First-principles data

Crystal, Space group, Case, Functional, Remark, Result, experiment
BaZn2GaGe, I-4m2, -, MS-PBEl, -, density of electronic states g(E) within roughly 0.2 eV on either side of the Fermi level 0.404 states/eV per atom, -
BaSrBiAsO6, "R3, rhombohedral", -, PBEsol, -, ΔEf -2.0 eV atom⁻¹, -
Au4Zn2Al, "I4/mmm, tetragonal", -, HSE06, -, calculated energy gap 0.0 eV, -
CaPbTe2, "R-3m, rhombohedral", -, PET-OMat-S (machine-learned potential), -, ΔEf -1.0 eV atom⁻¹, -
CaGaAlS4, "P4/nbm, tetragonal", fixed SrGaAlS4 cell, r²SCAN, without LO-TO splitting, top zone-centre optical mode 490 1/cm, -
NaVCl3, "P6_3/mmc, hexagonal", -, r²SCAN, not the ground state, maximum site-projected spin moment 2.601 Bohr magnetons, -
Ga4CO4, "I-4, tetragonal", uniaxial [110] strain of +1.5%, PBEsol, without LO-TO splitting, top zone-centre optical mode 750 1/cm, -
WRh6Sn, "P4/mmm, tetragonal", -, PET-OMat-S (machine-learned potential), without LO-TO splitting, top zone-centre optical mode 224 1/cm, -
MgHg4STe4, "Imm2, orthorhombic", "-3% strain along [001], no Poisson relaxation", r²SCAN, -, strain energy 4.601 meV per atom; longitudinal stress in uniaxial tension (+) or compression (−) -1.509 GPa, -
RhNi2Mg3, "P4/mmm, tetragonal", -, PBEsol, -, bulk modulus K 107 GPa, -
Cs3Rb2LiSb2, "R-3m, rhombohedral", -, HSE06, -, calculated energy gap 1.4 eV, -
2H-silicon carbide, "P6_3mc, hexagonal", sheared by +1.5% between the [1-100] and [0001] axes, r²SCAN, -, calculated minimum direct band gap 4.486 eV, "unstrained SiC (3C, F-43m): smallest direct gap = 5.8 eV (X5v-X1c critical point transition, assigned with band calculation, reflectivity)"